Task: estimate the r2SCAN+rVV10 result for ordered Ge0.5Si0.5HCl3 (Pmn21).
Answer: theoretical density 2.20 g/cm^3, energy relative to the most stable decomposition products 36 meV per atom and cohesive energy (E_coh) 3.15 eV/atom